Computed values

SnInAu5Co (Pm) by GGA-PBEsol (remark: doubtful: the cell and its end members may not have kept one structure) => alloy formation enthalpy from the Pm parent compounds CoAu5In2 and CoAu5Sn2 3.232 meV atom⁻¹